fluorinated monoclinic HfO2(-111), with 18.3 F per nm², then modified (O replaced by 2 F: 2.3 per nm²), recoil ejection of HfF2 from the surface, entire HfF2 fragment knocked perpendicularly away from the surface, initially held by 5 Hf–F bonds with its Hf atom 1.52 Å lower than the highest atom, lateral cell area 1.31 nm², 0 K | r²SCAN molecular dynamics (remark: not checked against measurements) | kinetic energy left in the outward centre-of-mass motion of HfF4 once free of the surface, estimated for a recoil of 10.59 eV 0.77 eV | kinetic energy left in the outward centre-of-mass motion of HfF4 once free of the surface, estimated for a recoil of 13.33 eV 3.07 eV | kinetic energy left in the outward centre-of-mass motion of HfF4 once free of the surface, estimated for a recoil of 22.21 eV 11.61 eV